OH-covered amorphous SiO2 (4.1 nm⁻²), etch step (*O)SiF3 + HF(g) → *OH + SiF4(g) (HF breaking the last Si-O back bond, with a neighbouring group of the surface as the proton's relay; once the site has reacted with 2 HF), four-coordinate silicon site, initial bond distances 1.56, 1.57 and 1.57 Å to fluorine and 1.60 Å to oxygen, 1.45 nm² cell by r2SCAN+rVV10 (remark: one patch of a glass that a learned potential made; one site of one small amorphous model; the surface is metastable, as it has a lower form) → length of the new O-H bond in the product (shorter of two) 0.97 Å, length of the new O-H bond in the product (longer of two) 0.97 Å